Calculated properties

Calculations on a (100)-oriented ordered Hg0.4Zn0.6S surface (Imm2) (7.8 Å film) with PBEsol yield a VBM depth below vacuum of 5.90 eV.
Calculations on a (100)-oriented CaTi2WO8 surface (C2/m) (10.5 Å film) with PBEsol yield a VBM depth below vacuum of 6.69 eV.
Measurements on AlSb (phase not stated) find an ionisation energy of 5.22 eV (photothreshold). With HISS+SOC, we obtain for a (100)-oriented AlSb surface (P42/mnm) (15.0 Å film) a VBM depth below vacuum of 5.55 eV.
With PBEsol, we obtain for a (11-20)-oriented MgSc2MnO6 surface (R-3) (10.5 Å film) a VBM depth below vacuum of 5.40 eV.
Calculations on a (100)-oriented Sr2CdSb2 surface (Cmc21) (9.5 Å film) with LDA yield a VBM depth below vacuum of 4.05 eV.
Calculations on a (010)-oriented ZnGePAs surface (Cc) (15.7 Å film) with WC yield a VBM depth below vacuum of 5.11 eV.
Calculations on a (11-20)-oriented KLaS2 surface (R-3m) (10.6 Å film) with HSE06 yield a VBM depth below vacuum of 4.89 eV.
Calculations on an atomically thin sheet of PtSe4 (P21/c) (1 layer) with HSE06+D3(BJ) yield a VBM depth below vacuum of 5.30 eV.
With r2SCAN, we obtain for the (010) surface of Ba2HgAsSb (P21/m) (14.1 Å film) a VBM depth below vacuum of 3.84 eV.
With PBEsol, we obtain for a (010)-oriented Zn3S2Te surface (Imm2) (11.9 Å film) a VBM depth below vacuum of 5.09 eV.
Calculations on a sheet of CrS2 (R3m) (4 layers) with rVV10 (remark: doubtful) yield a VBM depth below vacuum of 5.68 eV.
With r2SCAN, we obtain for a Ge_Pt^{0} center in a sheet of Ge2PtS2Te2 (35-atom cell) a VBM depth below vacuum of 5.94 eV.
Calculations on a (110)-oriented BaMgH4 surface (Cmcm) (3.9 Å film) with HSE06 yield a VBM depth below vacuum of 5.23 eV.
Calculations on an atomically thin sheet of MgGe2I6 (C2/m) (2 layers) with rSCAN yield a VBM depth below vacuum of 5.99 eV.
Calculations on a (11-20)-oriented ordered Li3As0.5Sb0.5 surface (P-6m2) (6.7 Å film) with mBEEF yield a VBM depth below vacuum of 4.41 eV.
Calculations on a (100)-oriented MgAg2SiTe4 surface (I-42m) (9.4 Å film) with PBEsol (remark: doubtful: the cells may differ in a second way, such as a distortion that only some of them made, so their differences needn't come from the stated change) yield a VBM depth below vacuum of 5.20 eV.
Calculations on an atomically thin sheet of In6TeS2Se3 (Cm) (2 layers) with HISS (remark: doubtful) yield a VBM depth below vacuum of 6.27 eV.
With HSE06, we obtain for a (100)-oriented BaCaCdAs2 surface (Cmc21) (8.8 Å film) a VBM depth below vacuum of 4.01 eV.
Calculations on a (001)-oriented LiCaAs surface (Pnma) (15.7 Å film) with r2SCAN yield a VBM depth below vacuum of 2.66 eV.
With PBEsol, we obtain for a (110)-oriented GaAlNAs surface (P2221) (7.1 Å film) a VBM depth below vacuum of 4.95 eV.
Calculations on the (110) surface of KO (Cmce) (4.8 Å film) with PBEsol+D3(BJ) yield a VBM depth below vacuum of 2.10 eV.
Calculations on a sheet of Bi2In3SbTe9 (Cm) (2 layers) with r2SCAN+SOC (remark: doubtful) yield a VBM depth below vacuum of 5.15 eV.
Calculations on a (010)-oriented Rb2PdO2 surface (Immm) (6.1 Å film) with r2SCAN+D3(BJ)-ATM yield a VBM depth below vacuum of 1.02 eV.
Calculations on a (010)-oriented TiCu3O4 surface (Cm) (5.9 Å film) with r2SCAN yield a VBM depth below vacuum of 5.61 eV.
Calculations on an atomically thin sheet of Hf3S4Se2 (P31m) (4 layers) with HSE06+D3 (remark: doubtful) yield a VBM depth below vacuum of 6.49 eV.
Calculations on a (100)-oriented ordered SnS0.2Se0.8 surface (I4/mmm) (8.4 Å film) with r2SCAN yield a VBM depth below vacuum of 4.76 eV.
Calculations on a (001)-oriented cubic NaO3Cl surface (9.9 Å film) with HSE06 yield a VBM depth below vacuum of 7.72 eV.
Calculations on the (100) surface of MgTe (P42/mnm) (11.6 Å film) with TASK yield a VBM depth below vacuum of 6.50 eV.
With LAK, we obtain for a (010)-oriented CdSn5Se6 surface (C2/m) (18.8 Å film) a VBM depth below vacuum of 4.37 eV.
With HLE16, we obtain for a (11-20)-oriented CsIF6 surface (R-3) (12.2 Å film) a VBM depth below vacuum of 10.14 eV.
With PBEsol+D3(BJ), we obtain for a (100)-oriented Rb2GeClBr3 surface (Immm) (7.8 Å film) a VBM depth below vacuum of 4.58 eV.
With HISS, we obtain for the (100) surface of CaWO4 (I41/amd) (3.7 Å film) a VBM depth below vacuum of 9.22 eV.